Simulation summary

DFT-LDA run on HgPbSSe in P4/mmm finished: density of states N(E) averaged over approximately E_F ± 0.2 eV = 0.317 states/eV per atom, mean carrier speed at the Fermi energy = 5.759 10⁵ m/s
WC run on HfTa3Si4 in Pmm2 finished: density of states N(E) averaged over approximately E_F ± 0.2 eV = 0.409 states/eV per atom
DFT-LDA run on Si2SnSr in P4/mmm, at 0.5 GPa (remark: doubtful) finished: density of states N(E) averaged over approximately E_F ± 0.2 eV = 0.527 states/eV per atom, mean carrier speed at the Fermi energy = 5.383 10⁵ m/s
r2SCAN meta-GGA run on Ge4Ni2PdPt in Pm finished: density of states N(E) averaged over approximately E_F ± 0.2 eV = 0.275 states/eV per atom
DFT (PBE) run on Ag3Bi2 in P-3m1 finished: density of states N(E) averaged over approximately E_F ± 0.2 eV = 0.432 states/eV per atom
rev-vdW-DF2 run on BC2Hf3 in I4/mmm, at 12 GPa finished: density of states N(E) averaged over approximately E_F ± 0.2 eV = 0.261 states/eV per atom
WC run on HfZr4N5 in I4/m, +3.6% biaxial strain in the (100) plane finished: density of states N(E) averaged over approximately E_F ± 0.2 eV = 0.334 states/eV per atom
r2SCAN meta-GGA run on NbTiN2 in P4/mmm, on the lattice of HfTiN2 finished: density of states N(E) averaged over approximately E_F ± 0.2 eV = 0.468 states/eV per atom, mean carrier speed at the Fermi energy = 7.889 10⁵ m/s, G_Hill = 148.6 GPa, VRH-averaged elastic modulus E = 372.0 GPa, C11 = 438.5 GPa, C12 = 194.9 GPa
DFT (PBEsol) run on B2 CuTi in Pm-3m finished: density of states N(E) averaged over approximately E_F ± 0.2 eV = 1.855 states/eV per atom, mean carrier speed at the Fermi energy = 2.021 10⁵ m/s, C11 = 141.7 GPa, C12 = 145.6 GPa, C44 = 54.42 GPa, G_Hill = 20.13 GPa
DFT (PBEsol) run on Ge4Sn in I-4m2 finished: density of states N(E) averaged over approximately E_F ± 0.2 eV = 0.059 states/eV per atom
PBE+D3(BJ) run on S4SnV in P-3m1 (remark: doubtful) finished: density of states N(E) averaged over approximately E_F ± 0.2 eV = 0.302 states/eV per atom, degree of spin polarisation around E_F = 90.76 %
DFT (PBEsol) run on LaNi2P2 in I4/mmm, +1% uniaxial strain along [110] finished: density of states N(E) averaged over approximately E_F ± 0.2 eV = 0.385 states/eV per atom